First-principles data

the reaction CH3CH2CHCH2* → CH3CHCHCH2* + H* on Ru(10-11) by RPBE//rev-vdW-DF2 -> activation barrier relative to the adsorbed reactant 0.22 eV, saddle-point energy with respect to the gaseous reactant -0.25 eV
the reaction Si3H8* → SiH3SiH2* + SiH3* on Si-terminated CoSi2(111) precovered with 16.1 Si per nm², 1.12 nm² cell by rev-vdW-DF2 (remark: this method missed its lab check on clean surfaces' barriers) -> activation barrier relative to the adsorbed reactant 0.94 eV, reverse activation barrier from the separately adsorbed products 2.10 eV, saddle-point energy with respect to the gaseous reactant 0.45 eV, E_TS(covered) − E_TS(clean), both relative to the gas phase 0.22 eV
the reaction WCl6* → WCl5* + Cl* on Si-terminated tetragonal WSi2(112) by optB88-vdW//rev-vdW-DF2 (remark: the same calculation in rev-vdW-DF2 missed its lab check; the barrier may be too low, as DFT didn't follow the whole path) -> activation barrier relative to the adsorbed reactant 0.02 eV, saddle-point energy with respect to the gaseous reactant -2.40 eV
SiH2Br* → SiHBr* + H* on C49 TiSi2(021) (Si-terminated, a < c < b setting) by rev-vdW-DF2 (remark: this method missed its lab check; the barrier may be too low, as DFT didn't follow the whole path) -> activation barrier relative to the adsorbed reactant 0.51 eV
SiHF2* → SiHF* + F* on the Si-terminated (10-11) surface of hexagonal MoSi2 by RPBE//rev-vdW-DF2 (remark: the surface itself rearranges; a pose with a barely broken bond is lower; the top lies below the separated reactants or products) -> activation barrier relative to the adsorbed reactant -0.09 eV
*CH3CHC → *CH2CHC + *H on Mo3Si(110) (Si-terminated) by rev-vdW-DF2 (remark: this method missed its lab check) -> activation barrier relative to the adsorbed reactant 1.09 eV
dissociation of adsorbed CH3N(CH3)CH2CHN(CH2)CH2 into adsorbed CH2CHN(CH2)CH2 and N(CH3)2 on the Si-terminated NiSi2(111) surface by r2SCAN+rVV10//rev-vdW-DF2 (remark: the same calculation in rev-vdW-DF2 missed its lab check) -> activation barrier relative to the adsorbed reactant 0.95 eV
the reaction CH3NH* → CH3N* + H* on N-terminated ε-TaN(10-11) by RPBE//rev-vdW-DF2 -> activation barrier relative to the adsorbed reactant 0.94 eV
the reaction MoO2(NH2)Cl2* → MoO2(NH2)Cl* + Cl* on Mo/N-terminated β-Mo2N(001) by rev-vdW-DF2 (remark: this method missed its lab check) -> activation barrier relative to the adsorbed reactant 0.09 eV
surface reaction CCCCC(ads) → CCCC(ads) + C(ads) on aluminum-terminated γ-TiAl(110) by optB88-vdW//rev-vdW-DF2 (remark: the same calculation in rev-vdW-DF2 missed its lab check; the saddle has no imaginary mode on a rigid slab) -> activation barrier relative to the adsorbed reactant 1.70 eV
reaction AlH2(Cp)* → AlH(Cp)* + H* on Al-terminated Al3Ti(110) by rev-vdW-DF2 (remark: this method missed its lab check) -> activation barrier relative to the adsorbed reactant 0.49 eV, saddle-point energy with respect to the gaseous reactant -1.76 eV
the reaction CH3CH(CH3)OH* → CH3CH(CH2)OH* + H* on Rh(111) precovered with 3.0 PF3 per nm², 1.01 nm² cell by optB88-vdW//rev-vdW-DF2 (remark: the same calculation in rev-vdW-DF2 missed its lab check on clean surfaces' barriers) -> activation barrier relative to the adsorbed reactant 0.91 eV, E_TS(covered) − E_TS(clean), both relative to the gas phase -0.12 eV
SiI2N(CH3)2* → SiIN(CH3)2* + I* on Si-terminated TiSi(210) (b < c < a) by optB88-vdW//rev-vdW-DF2 (remark: the same calculation in rev-vdW-DF2 missed its lab check) -> activation barrier relative to the adsorbed reactant 0.06 eV
reaction Ni(acac)2* → Ni(acac)* + acac* on Al/Ni-terminated NiAl(110) precovered with 2.4 CH3 per nm², 1.64 nm² cell, acac: acetylacetonate by r2SCAN+rVV10//rev-vdW-DF2 (remark: the same calculation in rev-vdW-DF2 missed its lab check on clean surfaces' barriers; only an estimate, as no saddle converged) -> activation barrier relative to the adsorbed reactant 0.81 eV
elementary step AlCl2I* → AlClI* + Cl* at the Al/Sc-terminated (111) surface of Al3Sc by optB88-vdW//rev-vdW-DF2 (remark: the same calculation in rev-vdW-DF2 missed its lab check) -> activation barrier relative to the adsorbed reactant 0.32 eV, saddle-point energy with respect to the gaseous reactant -1.89 eV
the reaction CH2CH* → C2H2* + H* on Co(0001) by optB88-vdW//rev-vdW-DF2 (remark: the same calculation in rev-vdW-DF2 missed its lab check) -> activation barrier relative to the adsorbed reactant 0.25 eV
elementary step CH3NH* → CH2NH* + H* at the N/Ti-terminated (100) surface of TiN by RPBE//rev-vdW-DF2 -> activation barrier relative to the adsorbed reactant 1.13 eV
the reaction NHNH* → 2 NH* on Ir(111) by r2SCAN+rVV10//rev-vdW-DF2 (remark: the same calculation in rev-vdW-DF2 missed its lab check) -> activation barrier relative to the adsorbed reactant 1.09 eV, saddle-point energy with respect to the gaseous reactant -1.31 eV
the reaction CH2NH2* → CH2NH* + H* on Si-terminated PtSi(011) (axes b < a < c) by optB88-vdW//rev-vdW-DF2 (remark: the same calculation in rev-vdW-DF2 missed its lab check) -> activation barrier relative to the adsorbed reactant 0.96 eV
*SiCl2I → *SiCl2 + *I on TaSi2(10-12) (Si-terminated) by rev-vdW-DF2 (remark: this method missed its lab check) -> activation barrier relative to the adsorbed reactant 0.09 eV
the reaction CH2C(CH2)NH2* → CH2C(CH2)NH* + H* on Al-terminated θ-CuAl2(001) by RPBE//rev-vdW-DF2 -> activation barrier relative to the adsorbed reactant 1.21 eV
H-transfer step from adsorbed NHN to the Mo(111) surface, NHN* → N2* + H* by rev-vdW-DF2 (remark: this method missed its lab check) -> activation barrier relative to the adsorbed reactant 0.81 eV
CCCHCC* dissociation into CHCC* and C2* on the Al/Rh-terminated RhAl(110) surface by r2SCAN+rVV10//rev-vdW-DF2 (remark: the same calculation in rev-vdW-DF2 missed its lab check) -> activation barrier relative to the adsorbed reactant 1.85 eV
H-transfer step from adsorbed CHCHCHCCHO to the Cu(111) surface, CHCHCHCCHO* → CHCHCHCCO* + H* by optB88-vdW//rev-vdW-DF2 (remark: the same calculation in rev-vdW-DF2 missed its lab check) -> activation barrier relative to the adsorbed reactant 1.02 eV